DFT results

With DFT-HSE06, we obtain for RhCoZnGa [F-43m] an electronic DOS in a window of about ±0.4 eV centered on the Fermi energy of 0.295 states/eV per atom.
Calculations on the neutral Va_Fe defect in tetragonal WFeIr2 [P4/mmm, tetragonal] (32-atom host supercell) with DFT-r2SCAN yield an electronic DOS in a window of about ±0.4 eV centered on the Fermi energy of 0.651 states/eV per atom, a spin polarization around the Fermi energy of -5.49 %, a M_tot per cell of 12.1 μ_B and a maximum atom-resolved spin moment of 2.458 μ_B.
Calculations on MnNiS4 [Imma] with BEEF-vdW (remark: not the ground state) yield an electronic DOS in a window of about ±0.4 eV centered on the Fermi energy of 0.374 states/eV per atom, a spin polarization around the Fermi energy of -17.31 % and a maximum atom-resolved spin moment of 2.832 μ_B.
With DFT-r2SCAN, we obtain for In substituting for Al in Sc2Pd3Al [P-3m1] (1 in 8) an electronic DOS in a window of about ±0.4 eV centered on the Fermi energy of 0.526 states/eV per atom.
Calculations on rhombohedral RhPd3Te6 [R3, rhombohedral] with DFT-PBEsol yield an electronic DOS in a window of about ±0.4 eV centered on the Fermi energy of 0.546 states/eV per atom.
With DFT-r2SCAN, we obtain for Mn substituting for Cr in Mo3Cr [Pm-3n] (1 in 8) (remark: doubtful) an electronic DOS in a window of about ±0.4 eV centered on the Fermi energy of 0.728 states/eV per atom, a spin polarization around the Fermi energy of 4.35 %, a M_tot per cell of 0.222 μ_B and a maximum atom-resolved spin moment of 3.010 μ_B.
Calculations on the neutral Va_O defect (next to 1 Ca and 3 In) in cubic CaIn5O8 [F-43m, cubic] (56-atom host supercell) with DFT (LDA) yield an electronic DOS in a window of about ±0.4 eV centered on the Fermi energy of 0.100 states/eV per atom.
Calculations on Y2Ir3Rh [R-3m] with DFT-r2SCAN yield an electronic DOS in a window of about ±0.4 eV centered on the Fermi energy of 0.701 states/eV per atom.
With BLYP, we obtain for Mn3Pt12Ga [P4/mmm] an electronic DOS in a window of about ±0.4 eV centered on the Fermi energy of 0.748 states/eV per atom, a spin polarization around the Fermi energy of 27.49 % and a maximum atom-resolved spin moment of 3.628 μ_B.
With DFT (LDA), we obtain for the Mn_Sn defect in D019 Ti3Sn [P6_3/mmc, hexagonal] (x_Mn = 16.7%) an electronic DOS in a window of about ±0.4 eV centered on the Fermi energy of 1.301 states/eV per atom, a spin polarization around the Fermi energy of 2.71 %, a M_tot per cell of 3.333 μ_B and a maximum atom-resolved spin moment of 3.526 μ_B.
With r2SCAN+D3(BJ)-ATM, we obtain for the neutral O_i defect in monoclinic BaSr2Zn [C2/m, monoclinic] (32-atom host supercell) an electronic DOS in a window of about ±0.4 eV centered on the Fermi energy of 0.894 states/eV per atom.
Calculations on triclinic Au5Ag4Zn4 [P-1, triclinic] with AM05 (remark: doubtful) yield an electronic DOS in a window of about ±0.4 eV centered on the Fermi energy of 0.310 states/eV per atom.
With rVV10, we obtain for hexagonal Ba5Al5P [P-6m2, hexagonal] an electronic DOS in a window of about ±0.4 eV centered on the Fermi energy of 0.441 states/eV per atom.
Calculations on the Co_V defect in bcc vanadium (x_Co = 12.5%) with DFT-PBEsol yield an electronic DOS in a window of about ±0.4 eV centered on the Fermi energy of 1.300 states/eV per atom.
Calculations on the neutral Va_Co defect in tetragonal NbIrCo2 [P4/mmm, tetragonal] (32-atom host supercell) with DFT-r2SCAN yield an electronic DOS in a window of about ±0.4 eV centered on the Fermi energy of 0.806 states/eV per atom.
Calculations on a neutral Hf-on-V antisite (site 2 of 2) in HfV3C4 [R-3m] (32-atom cell) with DFT-r2SCAN yield an electronic DOS in a window of about ±0.4 eV centered on the Fermi energy of 0.423 states/eV per atom.
Calculations on tetragonal PtNi2Ga [I-4m2, tetragonal] with vdW-DF yield an electronic DOS in a window of about ±0.4 eV centered on the Fermi energy of 1.173 states/eV per atom.
Calculations on Ag substituting for In in Pd3In [Pm-3m] (1 in 8) with DFT-HSE06 yield an electronic DOS in a window of about ±0.4 eV centered on the Fermi energy of 0.555 states/eV per atom.
Calculations on monoclinic Sc8Ru2Al [Cm, monoclinic] with r2SCAN+D3(BJ) yield an electronic DOS in a window of about ±0.4 eV centered on the Fermi energy of 0.746 states/eV per atom.
With HISS, we obtain for orthorhombic Sc5BiTe4 [Immm, orthorhombic] an electronic DOS in a window of about ±0.4 eV centered on the Fermi energy of 0.540 states/eV per atom.
With DFT-PBEsol, we obtain for the Al_Si defect (5-fold site) in tetragonal SrNiSi3 [I4mm, tetragonal] (1 in every 27 substituted) an electronic DOS in a window of about ±0.4 eV centered on the Fermi energy of 0.322 states/eV per atom.
With DFT-r2SCAN, we obtain for Ca4Ir4RuAu3 [P2/m] an electronic DOS in a window of about ±0.4 eV centered on the Fermi energy of 0.627 states/eV per atom, a Hill-averaged shear modulus GH of 52.94 GPa, an isotropic Young's modulus in the Voigt–Reuss–Hill (VRH) scheme of 140.7 GPa, a ΔE_mix vs. Imma CaIrAu and Imma CaIrRu of -24.66 meV/atom, a Hill-averaged Poisson ratio of 0.329 and a longitudinal sound velocity vl (polycrystalline) of 4.172 km/s.
With BEEF-vdW, we obtain for a neutral Si interstitial in La8SiBi5 [I-4] (28-atom cell) an electronic DOS in a window of about ±0.4 eV centered on the Fermi energy of 0.850 states/eV per atom.
With DFT-r2SCAN, we obtain for trigonal HfNbCN [P3m1, trigonal] an electronic DOS in a window of about ±0.4 eV centered on the Fermi energy of 0.317 states/eV per atom.